Calculated properties

Calculations on CdLa3O (Pm-3m) (spin-orbit: if heavy) with DFT (r2SCAN) yield a phonon-limited resistivity at 300 K along the best direction in r2SCAN, with any correction for spin-orbit coupling of 29.05 μΩ cm, a ratio of the highest to the lowest resistivity by direction in r2SCAN, with any correction for spin-orbit coupling of 1.00, a phonon-limited resistivity at 77 K by Ziman's formula in r2SCAN, with any correction for spin-orbit coupling of 5.95 μΩ cm, a rise of the phonon-limited resistivity with temperature at 300 K in r2SCAN, with any correction for spin-orbit coupling of 0.349 % per K, a Drude lifetime of the electrons at 300 K of 9.0 fs and a plasma energy in r2SCAN of 4.32 eV.

With DFT (r2SCAN), we obtain for the AlCo6Fe5 (100) surface (Immm) a work function of 4.87 eV.

With r²SCAN+U with the gap of HSE06, with independent particles, we obtain for Cu2ScO4 (C2/c) a film's extinction coefficient k at 193 nm of 0.64 and a film's refractive index n at 193 nm of 1.94.

With r²SCAN+DMFT at 600 K with a fixed double counting, paramagnetic, with an assumed rate for phonons, we obtain for MnCo2Ga3 (P4/mmm) a resistivity at 600 K by DMFT of 147 μΩ cm and a Seebeck coefficient at 600 K by DMFT of -0.3 μV/K.

With r²SCAN+rVV10, we obtain for CsLi2P (Pmmn) a calculated band gap of 1.32 eV.

With DFT (r2SCAN), we obtain for Al4Y3 (Immm) a bulk modulus of 69 GPa.

With DFT (r2SCAN), we obtain for the (11-20) surface of Cu5Si (pentacopper silicide) (P-62m) a surface energy of 1.34 J/m2.

With strained cells' stresses (r²SCAN), we obtain for Ag2InAlSe2S2 (C2) a longitudinal modulus, as AMSET was given it of 78 GPa.

With DFT (r2SCAN), we obtain for HfOZr2 (Pnna) a root-mean-square Fermi velocity of 3.68 10⁵ m/s, a plasma frequency along a of 1.46 eV, a plasma frequency along b of 4.29 eV and a plasma frequency along c of 2.01 eV.

With r²SCAN+rVV10, we obtain for the Au3Ga7Ho (21-31) surface (R-3c) a surface energy of 1.20 J/m2.

Calculations on Ta2W5 (R-3m) with DFT (r2SCAN) yield a density of 18.53 g/cm³, an energy above competing phases of 3 meV/atom, a cohesive energy of 8.07 eV/atom and a states at Fermi level of 0.35 per eV per atom.

With r²SCAN, intrinsic part, bands filled at 300 K, we obtain for Bi3OSe3 (P63/m) a spin Hall conductivity in r2SCAN with the spin along its own flow of 238 ħ/e S/cm and a spin Hall conductivity in r2SCAN of 198 ħ/e S/cm.